formula  space group  system  theory  remark  result
Rh cluster with 3 atoms on Ta(110)  -  lowest-energy structure found, unreacted with the surface  PBEsol  the same calculation in r2SCAN+rVV10 missed its lab check  binding energy per atom relative to isolated adatoms (positive = bound) -0.02 eV; binding energy of one atom to the rest of the adsorbed cluster, relative to an isolated adatom (positive if bound) 0.06 eV; excess energy per atom relative to the bulk metal -0.72 eV; energy released per atom on forming the adsorbed cluster from free gas-phase atoms (positive if exothermic) 7.39 eV
silyl-transfer reaction MoO2Br2 + SiH4 → MoO2(SiH3)Br + HBr in the gas phase  -  -  PW6B95-D3(BJ)//ωB97X-D3(BJ)  not checked against measurements  ΔH‡(298 K) relative to separated reactants on the singlet surface 157.1 kJ/mol
TiN(100) (bare) vs. a-Si3N4 (NH2: 4.3 nm⁻², NH: 4.3 nm⁻²)  -  initial uptake of RuO4 after the inhibitor ethanol (100 Pa; a layer with a one-molecule gap in each cell wherever it stays), precursor pressure of 10 Pa  transition-state theory on r²SCAN+rVV10 (no better than guessing on published processes)  this method missed its lab check on sticking probabilities; first steps on ideal surfaces, not a film's selectivity; one patch of a glass that a learned potential made; the limits are for a further step that takes 1 s or no time; the slab has a lower form; this approach missed its lab check on selectivity; uptake on Si3N4 is rough; uptake on TiN(100) is rough  lower limit of the base-10 logarithm of the rate of uptake on TiN(100) relative to that on Si3N4 at 150 °C 7.5; lower limit of the base-10 logarithm of the rate of uptake on TiN(100) relative to that on Si3N4 at 250 °C 6.9; lower limit of the base-10 logarithm of the rate of uptake on TiN(100) relative to that on Si3N4 at 350 °C 6.4; upper limit of log10 of the uptake rate on TiN(100) over that on Si3N4 at 150 °C 10.4; upper limit of log10 of the uptake rate on TiN(100) over that on Si3N4 at 250 °C 9.2; upper limit of log10 of the uptake rate on TiN(100) over that on Si3N4 at 350 °C 8.4
amorphous SiO2 with 4.1 OH/nm²  -  reaction O-[C5H13O2Si]* + RuCp2 → O-Ru(C5H5)* + [C5H13O2Si]C5H5 (RuCp2 = bis(cyclopentadienyl)ruthenium) at a full inhibitor layer of trimethoxy(propyl)silane (bound by Si(nPr)(OMe)3 + H* → SiC5H13O2* + CH4O; 2.8 per nm²), supercell area 1.45 nm², p_gas = 10 Pa  transition-state theory on HSE06-D3(BJ)//r²SCAN+rVV10  not checked against measurements; from a constrained structure, not a true saddle; one patch of a glass that a learned potential made; the final products' energy is unknown; the slab has a lower form; with estimated vibrations  common logarithm of the net per-site reaction rate in s⁻¹ at 150 °C, competition from other reactions ignored -61.5; common logarithm of the net per-site reaction rate in s⁻¹ at 250 °C, competition from other reactions ignored -49.9; common logarithm of the net per-site reaction rate in s⁻¹ at 350 °C, competition from other reactions ignored -42.0
one Ag atom on free-standing monolayer 1H-MoS2 with two neighbouring empty S columns  -  -  rev-vdW-DF2 on r²SCAN+rVV10 geometries  the same calculation in r2SCAN+rVV10 missed its lab check; a lower state that displaces an atom of the sheet isn't counted  E_ads at the most favorable site, referenced to the isolated atom, positive for binding 2.49 eV; energy at the global minimum site vs. adatom on the pristine sheet -1.78 eV
polar orthorhombic (Pca21) Hf0.5Zr0.5O2 with Sn on 6.25% of the cation sites  -  (001) film, biaxial strain ε = -2%, one quasi-random cation arrangement in a Hf15Zr15Sn2O64 cell  r²SCAN+rVV10  -  theoretical density 8.448 g/cm³; effective infrared-active mode frequency 328 1/cm
ZrCl4 on clean C54-TiSi2(001)  -  adsorbed without dissociation, 0.64/nm²  r²SCAN+rVV10  partly dissociated, with a bond stretched by over 18%; the thin slab distorts; the surface is metastable, as it has a lower form  q_ads (Bader, net) -1.16 e; ΔΦ_ads 0.38 eV
gaseous NiHCl  -  name: chlorohydridonickel  ωB97M-V//ωB97X-D3(BJ)  the singlet is spin-contaminated, so the true gap may differ much  electronic energy difference (singlet minus triplet) 0.51 eV
[Si(H2SiO4)(H3SiO4)(OH)2]⁻(aq)  -  tetrahedral, singlet, ligand bound by 2 O, protonated at O ×5; ligand, in any protonation state: silicate  ωB97M-V/SMD//B3LYP-D4 with 12 explicit outer waters  -  net IAO charge on the outer-sphere waters -0.01 e
beta-Si3N4  P63/m  interstitial Rh, net spin 2 μB at charge +1 and 1 μB at charge 0  HSE06  such energies were too low in their lab check  photon energy of vertical emission on electron capture at charge +1, if radiative 1.83 eV; vertical photoionization energy for electron emission from charge state 0 3.48 eV; photon energy of vertical emission on hole capture at charge 0, if radiative 2.29 eV; vertical optical transition energy for hole ionization at q = +1 3.94 eV
interstitial H near the interface of SiO2 on the polar faces of 4H-SiC (model 3)  -  5.0 Å into the 4H-SiC from interface 1, the Si face, (0001), of 4H-SiC against SiO2, bonded to 1 C + 1 Si at charge +1, bonded to 4 Si at charge -1  r2SCAN  one site in one model; its depth differs with its charge; the same calculation in HSE06 missed its lab check  effective Hubbard correlation energy U of the defect at charge 0 -1.33 eV
decomposition of chemisorbed or physisorbed CH3C(CH2)NCCHN to surface-bound CH3C(CH)NCCHN and H on Al/Co-terminated CoAl(110)  -  -  RPBE//rev-vdW-DF2  -  activation energy from the adsorbed reactant 0.27 eV
splitting of chemisorbed Rh(CH2CHCHCH2) into a rhodium adatom and adsorbed CH2CHCHCH2 on Rh(111)  -  -  rev-vdW-DF2  this method missed its lab check; the saddle has no imaginary mode on a rigid slab  activation energy from the adsorbed reactant 0.41 eV
bare Cu(111)  -  ordered monolayer of the carboxylic acid C12H25NO2 (R-COOH → RCOO* + ½ H2, R = 11-aminoundecyl)  rev-vdW-DF2  this kind of calculation missed its lab check  most stable coverage by energy per molecule (among 3.64, 4.55 and 5.21) 4.55 molecules/nm²
pristine Ru(0001)  -  reaction HfCp(NMe2)3 → C11H22HfN3* + H* (by C-H scission; HfCp(NMe2)3 = (cyclopentadienyl)tris(dimethylamido)hafnium), supercell area 1.01 nm², p_gas = 10 Pa  transition-state theory on r²SCAN+rVV10  this method missed its lab check on sticking probabilities; crowded by its periodic images  common logarithm of the net per-site reaction rate in s⁻¹ at 150 °C, competition from other reactions ignored 4.1; common logarithm of the net per-site reaction rate in s⁻¹ at 250 °C, competition from other reactions ignored 4.1; common logarithm of the net per-site reaction rate in s⁻¹ at 350 °C, competition from other reactions ignored 4.0; common logarithm of the net per-site reaction rate in s⁻¹ at 450 °C, competition from other reactions ignored 4.0
amorphous InGaZnO4 with 6.9 OH/nm²  -  band of the bend of OH bonded to In and Zn (the higher in wavenumber of 2 such; one mode per cell), lateral cell size 1.2 nm²  PBEsol  not checked against measurements; one small patch, and a learned potential made the glass  IR band intensity per simulation cell (electric field along the surface normal) 1.1 km/mol
zinc-blende BP  F-43m  interstitial Al, charge +3, no free-carrier scattering, 1e20 defects/cm³  r²SCAN + T-matrix and Boltzmann transport  this method missed its lab check on dopants that give free carriers  k_L (T = 300 K, boundary scattering length 20 nm) 25.7 W/(m·K); k_L (T = 300 K, boundary scattering length 100 nm) 58.6 W/(m·K); k_L (T = 300 K, boundary scattering length 1000 nm) 125 W/(m·K)
gas-phase dissociative ionization e⁻ + InF3(NHMe2) → InF3⁺ + HNMe2 + 2 e⁻  -  -  PBE0-D3(BJ)//ωB97X-D3(BJ)  not checked against measurements  reaction threshold energy from thermochemistry at 0 K 14.39 eV
amorphous multicomponent oxide with In, Ga and Zn cations in a mole ratio of 1:1:2  -  Ga atom (neighbours O at 1.88, 1.91, 1.97, 2.00 and 2.15 Å; nearest metal Zn at 2.89 Å), defect-free, melt-quenched sample 3  HSE06 ΔSCF on r²SCAN geometries  not checked against measurements; a learned potential made the glass  ΔE_B(Ga 2p) with respect to the pristine-film Ga average 0.42 eV
amorphous multicomponent oxide with In, Ga and Zn cations in a mole ratio of 1:1:4  -  Zn atom (with a share of the trapped electrons; neighbours O at 1.89, 2.02 and 2.06 Å; nearest metal Ga at 2.35 Å; 2.35 Å from the defect) at interstitial H (charge -1; as a hydroxyl; nearest metals Zn at 2.3 Å, In at 2.6 Å, Ga at 2.7 Å, In at 2.8 Å and Ga at 2.8 Å)  HSE06 ΔSCF on r²SCAN geometries  not checked against measurements; a learned potential made the glass; it may ionize in a larger cell; metals trap two of the electrons, and in HSE06 such forms are almost never as stable as charge +1; without the cell's charged background, about 0.2 eV higher per unit of positive charge  ΔE_B(Zn 2p) with respect to the pristine-film Zn average -0.18 eV
amorphous HfO2 with 6.7 OH per nm²  -  1-hexyne adsorbed, 1.19 nm² cell, gas at 10 Pa  transition-state theory on r²SCAN+rVV10  not checked against measurements; one patch of a glass that a learned potential made  log10 of the equilibrium fractional coverage by the intact molecule at 250 °C, ignoring reactions -4.1
gaseous SnHMe3⁺  -  doublet, cation of: hydridotrimethyltin  ωB97X-D3(BJ)  -  q_Hirshfeld(Sn) 0.68 e; q_Hirshfeld(terminal H on central Sn) -0.04 e; lowest net Hirshfeld charge of an individual CH₃ ligand 0.03 e; highest signed partial charge on one Me ligand (Hirshfeld partitioning) 0.30 e; unpaired spin population on tin from Hirshfeld analysis 0.18; Hirshfeld spin population on the terminal H atom bonded to the central Sn 0.01
amorphous multicomponent oxide with In, Ga and Zn cations in a mole ratio of 5:1:6  -  Zn atom (neighbours O at 1.95, 1.98 and 2.08 Å; H at 1.75 Å; nearest metal Zn at 2.80 Å; 1.75 Å from the defect) at interstitial H (charge -1; as H on metal; nearest metals Zn at 1.7 Å, Zn at 1.8 Å, Zn at 2.7 Å, Zn at 3.1 Å and Zn at 3.2 Å)  HSE06 on r²SCAN geometries  such values missed their lab check; a learned potential made the glass; usually not the lowest form at this charge  C_Q (e²qQ/h) of ⁶⁷Zn 29.3 MHz; asymmetry η_Q of the quadrupole coupling tensor 0.41
diamond cubic Si  Fd-3m  Sn on Si's site next to interstitial Si, net spin 0 μB at charge +2 and 1 μB at charge +1  r2SCAN  one charge is never the lowest (negative U); from an extrapolated curve; such barriers missed their lab check, and real ones can be far lower  classical electron capture barrier at charge +2 from the configuration coordinate diagram 0.04 eV; Marcus activation energy for electron capture by the defect in charge state +2 0.01 eV; hole capture barrier from Marcus theory (initial charge state +1) 0.06 eV
H interstitial near the m-HfO2(001)/a-SiO2 interface  -  distance to interface 2: 2.3 Å, in m-HfO2, CN = 1 with O for charge +1, CN = 2 with Hf for charge -1  r2SCAN  one site in one model; shallow levels aren't counted; its depth differs with its charge  equilibrium defect charge state for E_F at the monoclinic HfO2 VBM 1 e; defect charge state favoured when the Fermi level sits at the conduction-band minimum of m-HfO2 -1 e
La–Si co-doped polar o-phase ZrO2 (Pca2_1) with La on 12.5% and Si on 6.25% of cation sites, compensated by vacancies on 3.12% of O sites  -  zero stress, single Zr26La4Si2O62 SQS, single domain, axis 1 ∥ long axis, axis 3 ∥ P (fluorite reference)  LDA  not checked against measurements; the polar phase is strongly distorted; functionals disagree widely  e33 -2.47 C/m2
the gas-phase ion-pair formation e⁻ + InMe3(NMe3) → InMe2(NMe3)⁺ + CH3⁻ + e⁻  -  -  r²SCAN-D4//ωB97X-D3(BJ)  not checked against measurements  reaction threshold energy from thermochemistry at 0 K 7.68 eV
Au3Cd  Pm-3m  -  r²SCAN + Boltzmann transport with electron-phonon scattering  this method missed its lab check on Hall coefficients for a constant mean free path  ordinary R_H at 295 K (low-field limit, negative if electron-like) -0.497 ×10⁻¹⁰ m³/C; lattice-scattering-limited Hall mobility at 295 K 8.0 cm²/(V s)
otherwise H-passivated 4H-SiC(0001) surface with bilayer-high steps  -  reaction CH3* + H* → CH4(g) (recombinative desorption) at two neighbouring atoms of a step's edge (C-CH3 and C-H), 2.62 nm² slab cell  r²SCAN+rVV10  not checked against measurements; its electronic state is in doubt  reaction energy to the adsorbed products, before desorption 2.80 eV; product desorption energy 0.13 eV
initially bare a-Al2O3 after replacement of 2.7 O/nm² with F (2 F per O replaced)  -  lateral cell area of 1.11 nm²  r²SCAN+rVV10  a rebuilt layer, which a real surface needn't reach; one patch of a glass that a learned potential made; the slab may be too thin  highest occupied energy level in the top half of the slab with respect to vacuum -8.63 eV; CBM of the slab's upper half vs. vacuum -3.98 eV
Co-on-Al substitutional defect at a CsCl-type RuAl Σ5 (310)[001] symmetric tilt CSL boundary  -  solute concentration per unit boundary area: 3.55 nm⁻²  PBEsol + Landauer transport  the same calculation in r2SCAN missed its lab check on pure metals' clean boundaries; what a magnetic solute adds depends strongly on the functional; may not be converged  change in specific resistance relative to the clean grain boundary 0.12 fΩ m²; AR 2.37 fΩ m²; average probability of electron reflection 75.7 %; G/A (Landauer) 0.3196 ×10¹⁵ S/m²
gaseous Fe(CO)2⁺  -  quartet, cation of: dicarbonyliron  ωB97X-D3(BJ)  -  ZPVE 0.423 eV; lowest harmonic vibrational wavenumber 76 1/cm; highest harmonic vibrational frequency 2311 1/cm